Simulation summary

Q: What does r2SCAN give for tetradymite-type Sb2Te2Se?
A: The r2SCAN electronic dielectric constant is 28.36.

Q: What does r2SCAN give for MgAs2 [I4122]?
A: The r2SCAN electronic dielectric constant is 9.33.

Task: estimate the r2SCAN result for a KLaTiNbO6(211) slab [F-43m].
Answer: surface energy per unit area 1.3 J/m²

Task: estimate the r2SCAN+rVV10 result for Si2TeS [Pm].
Answer: shear modulus μ 20 GPa and Young's modulus 47 GPa

Task: estimate the r2SCAN result for YCo2Ga3 [Cmcm].
Answer: calculated energy band gap 0.0 eV

Task: estimate the r2SCAN result for NbNi3 [Pmmn].
Answer: ρ 9.29 g/cm3, E_compound − E_competing phases -79 meV per atom, cohesive energy (E_coh) 5.36 eV per atom and density of states at the Fermi level 0.63 per eV per atom

Task: estimate the r2SCAN result for a Hf4ZrC4(001) slab [C2/m].
Answer: surface energy per unit area 2.3 J/m²

Q: What does r2SCAN give for the (010) surface of Dy2Co5B4 [Fmmm]?
A: The surface energy per unit area is 2.2 J/m².